r²SCAN+rVV10 predicts that AlMe3 adsorbed on α-cristobalite SiO2(101) with 4.9 Si-H per nm² (associative (non-dissociative) adsorption at 0.61 nm⁻²) has an energy cost of deforming the surface to its adsorbed geometry of 0.14 eV, an adsorbate strain energy (distortion/interaction analysis) of 0.20 eV, an interaction energy of the deformed adsorbate and surface of -0.92 eV and a non-local dispersion part of the adsorption energy of -0.30 eV.

r²SCAN+rVV10 gives MeCHO adsorbed on hydroxylated α-Al2O3(0001), with 15.3 bridging OH per nm² (associative (non-dissociative) adsorption at 0.73 nm⁻²) an energy cost of deforming the surface to its adsorbed geometry of 0.08 eV, an adsorbate strain energy (distortion/interaction analysis) of 0.01 eV, an interaction energy of the deformed adsorbate and surface of -0.65 eV and a non-local dispersion part of the adsorption energy of -0.21 eV.

r²SCAN+rVV10 predicts that Ti(OMe)4 adsorbed on bare Si(100), with buckled dimers (p(2×2)) (associative (non-dissociative) adsorption at 0.85 nm⁻²) has an energy cost of deforming the surface to its adsorbed geometry of 0.75 eV, an adsorbate strain energy (distortion/interaction analysis) of 1.87 eV, an interaction energy of the deformed adsorbate and surface of -5.44 eV and a non-local dispersion part of the adsorption energy of -0.57 eV.

r²SCAN+rVV10 gives CF₄ adsorption complex on hydroxylated m-HfO₂(-111) (2.3 terminal OH/nm², 2.3 bridging OH/nm², 2.3 H₂O/nm²) (associative (non-dissociative) adsorption at 0.76 nm⁻²) an energy cost of deforming the surface to its adsorbed geometry of 0.01 eV, an adsorbate strain energy (distortion/interaction analysis) of 0.02 eV, an interaction energy of the deformed adsorbate and surface of -0.37 eV, a non-local dispersion part of the adsorption energy of -0.23 eV, a change in zero-point energy upon adsorption of 0.01 eV and a highest harmonic vibrational frequency of the adsorbate of 1274 1/cm.